PBE+D3(BJ) run on MoPtS4 (P2/m, No. 10) finished: mean bond length between the Mo site and its 6 nearest neighbours = 2.415 Å